## the reaction AlCl2* + CuI* → AlCl2I* + Cu* on Al/Cu-terminated η2-CuAl(001) (axes b < c < a)
rev-vdW-DF2 results
remark: this method missed its lab check; the saddle is only one stage's, and another may be higher; DFT didn't follow the whole path
energy barrier measured from the isolated adsorbed reactants: 0.41 eV